Computed values

| compound | symmetry | functional | remark | result |
|---|---|---|---|---|
| ordered W0.5Mo0.5Ge0.5Si1.5 | Cm | r²SCAN | - | electron-phonon coupling constant λ 0.090; electrons' mean free path at 300 K 39.44 nm |
| ZrVSi2O7 | C2 | GGA-PBEsol | doubtful | hole mass (harmonic mean over directions) 6.258 m_e |
| ordered Mg0.5Cd0.5O | Pmmn | PET-OMAD-S (machine-learned potential) | - | shear modulus (Hill average) 68.69 GPa; Young's modulus (Hill average) 177.5 GPa; Poisson's ratio (Hill average) 0.292; longitudinal speed of sound in a polycrystal 6.130 km/s; transverse speed of sound in a polycrystal 3.322 km/s; elastic Debye temperature 492.5 K |
| ZrPt2S2Se4 | Cm | DD-RSH-CAM | - | theoretical smallest direct gap 1.373 eV |